DFT results

| Compound | Space group | Theory | Result |
|---|---|---|---|
| Cs2CoF6 | Fm-3m | r2SCAN+U | D_calc 4.13 g/cm3; energy relative to competing phases -69 meV/atom |
| RhSn10Ge4SbO32 | Fmmm, #69 | r2SCAN | calculated fundamental gap including spin–orbit effects 0.33 eV |
| CsAc2CuTeSe3 | Cmcm, #63 | r2SCAN+rVV10 | D_calc 6.21 g/cm3; energy relative to competing phases 39 meV/atom; cohesive energy 4.64 eV atom⁻¹ |
| vanadyl arsenate | P2_1/c, #14 | r2SCAN+rVV10 | D_calc 3.76 g/cm3; energy relative to competing phases 28 meV/atom; cohesive energy 5.05 eV atom⁻¹ |
| TiBeP (10-14) | P6_3/mmc, #194 | r2SCAN | workfunction 4.26 eV |
| NiCu6Sn2 | P3m1, #156 | r2SCAN | bulk modulus B 140 GPa |
| CrSn6Ge6Te13 | R3 | r2SCAN | volume per atom 29.7 Å^3/atom |
| NaMgAl3N4 | P-1, #2 | HSE06 | calculated Eg^dir 4.15 eV; D_calc 2.97 g/cm3 |